{"compound": "monoclinic U₂NpZrN₄", "space_group": "P2/m", "method": "r²SCAN", "closest Zr–N contact distance [Å]": 2.31, "closest U–N contact distance [Å]": 2.38, "closest Np–N contact distance [Å]": 2.45}
{"compound": "YPd3As2", "space_group": "P-3m1", "method": "r²SCAN", "electron occupation of the 4p subshell per arsenic atom": 3.7, "mean energy of the filled arsenic 4p states measured from the Fermi level [eV]": -4.07}
{"compound": "orthorhombic CrMnP₂", "space_group": "Pmn2₁", "method": "r²SCAN", "C44 [GPa]": 117, "C55 [GPa]": 63.1, "C66 [GPa]": 91.3}
{"compound": "tetragonal ScMgPd", "space_group": "I4mm", "method": "r²SCAN", "ε2^inter(3 eV)": 7.8, "ε2^inter(5 eV)": 7.5}